crystal, symmetry, case, theory, remark, result
Pt-Ag compound Pt5Ag3, Cm, "Fe-for-Pt substitution (site 1 of 3), site fraction 1/20", HSE, -, DOS near EF (about ±0.4 eV) 0.478 states/eV per atom; DOS spin polarization near EF -12.43 %; total magnetization of the cell 7.152 μ_B; maximum local spin moment 3.825 μ_B
Nb2WMo, F-43m, "(110) surface, 6.8 Å film", GGA-PBEsol, -, γ_surf 2.98 J m⁻²
PbO (lead oxide), Pnma, "atomically thin sheet, 2 layers thick", r2SCAN+rVV10, -, harmonic mean of the directional hole effective masses 2.474 mₑ
MoNi2Si2 (molybdenum nickel silicide), P4/mbm, -, r²SCAN, -, DOS near EF (about ±0.2 eV) 0.136 states/eV per atom
Y-Ni-Sn compound YNiSn, P31m, "As-for-Sn substitution, site fraction 1/9", r²SCAN, -, cell parameter a 7.220 angstrom; lattice parameter c 3.911 angstrom; average distance from the dopant site to its 4 nearest neighbors 2.648 angstrom; relative change in volume per atom -1.162 %
Ca2Cu2Sn, C2/c, -, PET-OMAD-S (machine-learned potential), -, volume 21.2 Å^3/atom
Sc2Ti2CBi2, -, "(001) film, about 15 Å thick (on the ordered crystal's own axes)", BLYP, -, work function φ 2.45 eV
Zr3Fe2Cu2P4, P-3m1, "Hf substituting for Zr (next to 6 Cu and 6 P), 1 in 9", r²SCAN, -, DOS near EF (about ±0.4 eV) 0.446 states/eV per atom
Rb2PdSSe, Imm2, "neutral Pd monovacancy, supercell of 35 atoms", r²SCAN, -, maximum local spin moment 0.325 μ_B
Rh-Pd compound Rh2Pd, P-3m1, "Zn-for-Pd substitution, site fraction 1/9", LDA, -, DOS near EF (about ±0.4 eV) 1.482 states/eV per atom
V13Cr3, Amm2, "neutral V-on-Cr antisite (next to 1 Cr and 7 V), 32-atom cell", r2SCAN+rVV10, -, DOS near EF (about ±0.4 eV) 1.355 states/eV per atom
Sr2ZnGeN, P21/m, "(0 1 0)-oriented surface, 5.6-Å-thick slab", PET-OMat-S (machine-learned potential), -, γ_surf 0.79 J m⁻²
BaYAgSSe2, Cmcm, -, HSE, -, calculated widest DOS gap near the Fermi level EF 2.198 eV; calculated electronic gap between occupied and empty levels 2.198 eV
Mg2ZnN2, C2/m, "(100) surface, 4.6 Å film", r2SCAN+D3(BJ)-ATM, -, γ_surf 1.82 J m⁻²
MgYCuP2 (magnesium yttrium copper phosphide), P3m1, "In-for-Mg substitution, site fraction 1/9", r2SCAN+SOC, doubtful: it includes the strain energy of another functional's geometry, energy of substitution 1.81 eV
Pd4Au2Ag, P1, "neutral Ag vacancy (next to 2 Ag, 2 Au and 8 Pd), 28-atom cell", r²SCAN, -, DOS near EF (about ±0.4 eV) 1.050 states/eV per atom
Co5CuGa4, P4/mmm, -, HSE, -, calculated band gap Eg 0.00 eV
Ni-Au-Sn compound Ni2AuSn4, R-3m, "Mo-for-Au substitution, site fraction 1/4", MS1, -, DOS near EF (about ±0.4 eV) 0.410 states/eV per atom
Nb-V-Pt compound Nb6VPt, I4/mmm, "neutral vanadium on the Nb site (next to 12 Nb, 1 Pt and 1 V), supercell of 32 atoms", r²SCAN, -, DOS near EF (about ±0.4 eV) 0.904 states/eV per atom
scheelite-type CaMoO4, -, "Ir-for-Ca substitution, site fraction 1/8", LDA, -, total magnetization of the cell 3 μ_B; maximum local spin moment 2.205 μ_B
Ti-Ni-Ag-Al compound Ti6Ni3AgAl2, I4mm, -, MACE-MPA-0 (machine-learned potential), -, E_f -0.27 eV per atom
Co-Pd-Ni compound CoPdNi4, Cm, "Fe-for-Ni substitution (site 1 of 4), site fraction 1/24", r²SCAN, -, cell parameter a 10.89 angstrom; b 2.549 angstrom; lattice parameter c 5.082 angstrom; average distance from the dopant site to its 12 nearest neighbors 2.541 angstrom; relative change in volume per atom 0.370 %
ZrTi2C3, I4/mmm, -, r²SCAN, -, volume 11.2 Å^3/atom
RuCoNi2, P-6m2, "(11-20) surface, 3.8 Å film", PET-OMat-S (machine-learned potential), -, γ_surf 2.47 J m⁻²
Ni-Ag-Al compound Ni4AgAl5, P4/mmm, "neutral Ni on the Ag site, 40-atom simulation cell, with respect to the elemental phases", r²SCAN, -, formation energy E_f -0.69 eV
In3Ga3As2Sb4, Cm, -, r²SCAN, -, cell parameter a 14.45 angstrom; b 4.377 angstrom; lattice parameter c 12.44 angstrom; interaxial angle β in the conventional cell 115.0 deg
Rh-Pd-Ga compound RhPdGa, I4mm, -, r2SCAN+rVV10, -, DOS near EF (about ±0.4 eV) 0.604 states/eV per atom
CuMoO4-III, P-1, "(010) surface, 14.5 Å film", HSE, not the ground state, calculated band gap Eg 2.86 eV
Ca-La-Rh-Sn compound CaLa3Rh4Sn8, Cm, -, PET-OMat-S (machine-learned potential), -, K0 69 GPa
Mo-Ru-Ni compound MoRu2Ni2, I4mm, "Pb-for-Mo substitution, site fraction 1/5", PET-OMAD-S (machine-learned potential), -, energy of substitution 1.64 eV
Si2Se, Cmcm, "atomically thin sheet, 2 layers thick", HSE, -, conduction band minimum below the vacuum level 4.46 eV
Lu2ZnO4, C2/m, "Mg substituting for Lu (site 2 of 2), 1 in 8", GGA-PBEsol, -, total magnetization of the cell 0.936 μ_B; maximum local spin moment 0.150 μ_B